Simulation summary

At the HSE06 on r2SCAN geometries level, a Zn atom (bonded to 4 O; to 5 O without the defect; 3.50 Å from the defect) at an O vacancy (charge 0; the missing O was bonded to 1 In, 1 Ga and 2 Zn; nearest metals Ga at 1.5 Å, Zn at 1.7 Å, In at 2.3 Å, Zn at 2.6 Å and Zn at 3.3 Å) in amorphous form of InGaZnO₄ (remark: such values missed their lab check; a learned potential made the glass) shows a ⁶⁷Zn quadrupole coupling constant (C_Q) of -30.4 MHz.